Compound	Space group	System	Functional	Result
alpha-Si3N4	-	point defect Sb_{Si} (site 2 of 2), 1-in-12 replacement	PBE+D3(BJ)	total spin magnetic moment of the cell 1 μB; largest single-site spin moment (m_max) 0.136 μB
hexagonal WHfS2Te2	P-6m2	point defect Bi_{Te}, 1-in-8 replacement	LDA	DOS within ~0.4 eV of EF 0.474 states/eV per atom